| compound | space group | case | method | result |
|---|---|---|---|---|
| Ni8Al | #139 | neutral vacant nickel site (next to 2 Al and 10 Ni), 27-atom cell | r2SCAN | near-Fermi-level density of states (DOS, window half-width ≈ 0.4 eV) 1.026 states/eV per atom; DOS spin polarization near EF -62.19 %; total magnetic moment per cell 12.35 Bohr magnetons; largest atomic spin magnetic moment 0.662 Bohr magnetons |
| Ta8VN9 | R3m | far pair | TPSS | near-Fermi-level density of states (DOS, window half-width ≈ 0.4 eV) 0.065 states/eV per atom |